DFT results

## CrMnCoGa (F-43m)
r2SCAN results
second-order elastic constant C11: 172 GPa
second-order elastic constant C12: 101 GPa
second-order elastic constant C44: 120 GPa

## Au3PtPdBa (P-6m2, hexagonal)
r2SCAN results
unscreened intraband plasma energy: 4.69 eV
minimum principal-axis bare plasma energy ħω_p,min: 4.50 eV
first (lowest) plasmon energy: 22.72 eV
−ε_1/ε_2 at 633 nm: 0.22
absorptance averaged over the solar spectrum in the opaque limit: 44 %
fraction of daylight transmitted by a 10-nm-thick film: 31 %

## Ti2VZn2 (C2/m)
r2SCAN results
Fermi-level density of states: 0.69 per eV per atom

## stannite ZnCu2GeTe4
HSE06 results
computed band gap: 0.4 eV

## Zr5CSb3 (P6_3/mcm, hexagonal)
r2SCAN results
electric field gradient (EFG) V_zz at carbon nuclei: -0.66 ×10²¹ V/m²
quadrupole asymmetry parameter for carbon: 0.00
electric field gradient (EFG) V_zz at antimony nuclei: -15.1 ×10²¹ V/m²
quadrupole asymmetry parameter for antimony: 0.89
magnitude of the Sb quadrupole coupling constant: 198 MHz
highest Sb NQR frequency: 53.4 MHz

## Ag3MnI2F6 (C2/m)
r2SCAN+U results
electric field gradient (EFG) V_zz at manganese nuclei: 0.46 ×10²¹ V/m²
quadrupole asymmetry parameter for manganese: 0.17
magnitude of the Mn quadrupole coupling constant: 3.67 MHz
highest Mn NQR frequency: 1.10 MHz
electric field gradient (EFG) V_zz at iodine nuclei: -30.5 ×10²¹ V/m²
quadrupole asymmetry parameter for iodine: 0.11

## Ba3SiS5 (Pnma, orthorhombic)
r2SCAN+rVV10 results
second-order elastic constant C44: 24.5 GPa
second-order elastic constant C55: 22.3 GPa
second-order elastic constant C66: 23.6 GPa

## CoSeI (Pmmn, orthorhombic)
HSE06 results
computed band gap: 0.4 eV

## PdWNb14 (Cmmm, orthorhombic)
r2SCAN results
volume-normalized absorption cross section of a small nanosphere in water (400–700 nm): 12 μm²/μm³
volume-normalized absorption cross section of a small nanosphere in water (700–1350 nm): 3.4 μm²/μm³

## C6H34B20N2O2 (P-1, triclinic)
r2SCAN+rVV10 results
hull distance: 183 meV/atom
cohesive energy (E_coh): 4.39 eV/atom
crystal density: 1.14 g/cc

## Ba2U3S9 (C2/c)
r2SCAN+rVV10 results
mean Ba Bader volume: 26.6 Å³
mean U Bader volume: 18.8 Å³
mean S Bader volume: 30.7 Å³

## MoNbTa (I4mm, tetragonal)
r2SCAN results
Fermi-level density of states: 0.89 per eV per atom

## PtNiFe (Cc, monoclinic)
r2SCAN results
Drude plasma frequency: 4.84 eV
RMS Fermi velocity: 4.23 ×10⁵ m/s
interconnect figure of merit ρλ: 11.9 ×10⁻¹⁶ Ω m²
minimum unscreened plasma frequency: 4.48 eV
Drude plasma energy (maximum over directions): 5.26 eV
figure of merit ρλ along the optimal transport axis: 9.41 ×10⁻¹⁶ Ω m²

## Ag2YLa6 (C2/m, monoclinic)
r2SCAN results
heat of formation: -0.1 eV/atom

## HgCr2P4O14 (P-1, triclinic)
r2SCAN+U results
heat of formation: -2.3 eV/atom

## HfNI (Pmmn, orthorhombic)
r2SCAN+rVV10 results
m_h* (DOS): 0.66 mₑ
VB effective density of states at 300 K: 1.4e+19 cm^-3
VB1–VB2 splitting: 0.19 eV

## Tl6SeO12 (R-3)
r2SCAN results
computed band gap with SOC: 0.05 eV

## Sb4Te3 (R-3m)
HSE06 results
computed band gap: 0.0 eV

## ordered KBr0.2Cl0.8 (C2/m, monoclinic)
r2SCAN+rVV10 results
average net Bader charge per K atom: 0.85 e
average net Bader charge per Br atom: -0.83 e
average net Bader charge per Cl atom: -0.85 e

## Li2Ca3Al (P-3m1)
r2SCAN results
shortest Li–Ca bond length: 3.23 Å
shortest Ca–Al bond length: 3.29 Å

## Mg2TeI2 (R-3m, rhombohedral)
r2SCAN+rVV10 results
Te 5s electron count per atom (filled states): 1.9
Te 5s-band center vs. VBM (occupied states): -10.40 eV
Te 5p electron count per atom (filled states): 5.4
Te 5p-band center vs. VBM (occupied states): -1.92 eV
I 5p electron count per atom (filled states): 5.6
I 5p-band center vs. VBM (occupied states): -2.42 eV

## Au2Ni2Y5 (Cmce, orthorhombic)
r2SCAN results
total DOS at the Fermi energy calculated with SOC: 0.68 per eV per atom

## BiCa3P (P2_1/m, monoclinic)
r2SCAN+rVV10 results
electron effective mass: 0.23 mₑ

## LiAc3B2O8 (P-3m1)
r2SCAN results
mean Li Bader volume: 3.0 Å³
mean Ac Bader volume: 19.8 Å³
mean B Bader volume: 1.2 Å³
mean O Bader volume: 12.8 Å³

## ThAsO4Br (C2/m, monoclinic)
r2SCAN results
electric field gradient (EFG) V_zz at thorium nuclei: 7.74 ×10²¹ V/m²
quadrupole asymmetry parameter for thorium: 0.29
magnitude of the Th quadrupole coupling constant: 582 MHz
highest Th NQR frequency: 172 MHz
electric field gradient (EFG) V_zz at arsenic nuclei: 6.06 ×10²¹ V/m²
quadrupole asymmetry parameter for arsenic: 0.45

## C20H12B2Br2 (P2_1/c, monoclinic)
r2SCAN+rVV10 results
magnitude of the Br quadrupole coupling constant: 296 MHz
highest Br NQR frequency: 154 MHz

## BaI2F8 (I-4, tetragonal)
r2SCAN results
shortest I–F bond length: 2.02 Å
shortest Ba–F bond length: 2.66 Å

## MgMoO4 (P2/c)
r2SCAN results
m* of holes at 3° from the c-axis: 2.2 mₑ
m*_h,b: 2.9 mₑ
m_h at 3° to the (100) plane normal: 3.7 mₑ

## Mg2Li3F7 (Cmc2_1, orthorhombic)
HSE06 results
computed band gap: 9.9 eV

## Ir5MnNb2 (Amm2, orthorhombic)
r2SCAN results
Nb 4d projected DOS at the Fermi level (states/eV per Nb atom): 0.29
Mn 3d projected DOS at the Fermi level (states/eV per Mn atom): 0.46
Ir 5d projected DOS at the Fermi level (states/eV per Ir atom): 0.31

## CrAgSe2 (R3m, rhombohedral)
r2SCAN results
electric field gradient (EFG) V_zz at silver nuclei: -3.85 ×10²¹ V/m²
quadrupole asymmetry parameter for silver: 0.00
electric field gradient (EFG) V_zz at chromium nuclei: 0.91 ×10²¹ V/m²
quadrupole asymmetry parameter for chromium: 0.00
magnitude of the Cr quadrupole coupling constant: 3.30 MHz
highest Cr NQR frequency: 1.65 MHz

## SbI2F6 (P-1)
r2SCAN+rVV10 shifted to the HSE06 gap results
RI (long-wavelength limit): 2.02
high-frequency dielectric constant ε_∞: 4.08
refractive index at 589 nm: 2.40
long-wavelength Δn: 0.691
Δn(589 nm): 1.401
direct-transition absorption onset at α = 1 × 10⁴ cm⁻¹: 1.30 eV